FePd4 (I4/m), (121) surface by r2SCAN meta-GGA -> surface energy 1.52 J/m2
Y3Au3Sb4 (I-43d), temperature: 300, mass of: Au, mass: 63.5 by Boltzmann equation in r²SCAN, with Au's mass set to 63.5 -> mean lattice thermal conductivity at 300 K by the Boltzmann equation in r2SCAN, with one element's mass changed 1.87 W/(m K), lattice thermal conductivity in its best direction at 300 K by the Boltzmann equation in r2SCAN, with one element's mass changed 1.87 W/(m K), lattice thermal conductivity in its worst direction at 300 K by the Boltzmann equation in r2SCAN, with one element's mass changed 1.87 W/(m K), ratio of the best direction's lattice thermal conductivity to the worst's at 300 K by the Boltzmann equation in r2SCAN, with one element's mass changed 1.00, mean lattice thermal conductivity with one isotope of each element at 300 K by the Boltzmann equation in r2SCAN, with one element's mass changed 1.95 W/(m K), mean width of the phonons, as a share of their frequency, at 300 K by the Boltzmann equation in r2SCAN, with one element's mass changed 1.56 %
Bi2OTe2 (P4/nmm) by rev-vdW-DF2 -> energy of formation -0.51 eV/atom
Fe4Co3 (R-3m), (10-17) face by r2SCAN meta-GGA -> surface energy 2.61 J/m2
Nb3O (R-3c) by r²SCANh -> calculated band gap 0.00 eV
AlTi2O5 (Cmcm), (011) surface by r2SCAN meta-GGA -> surface energy 0.98 J/m2
Ba3MgSb2O9 (P63/mmc) by r²SCANh (remark: without LO-TO splitting) -> top optical phonon 783 cm-1
Ba2Sn3O8 (P21/m), gap: HSE06, wavelength: 589, thickness: 500 by r²SCAN with independent particles and HSE06's gap -> spread of the onset of absorption between polarisations 0.39 eV, absorption coefficient at 589 nm 0.00 per μm, limiting solar efficiency of a film 500 nm thick 0.1 %, electronic permittivity by independent particles 3.22, Abbe number 30.4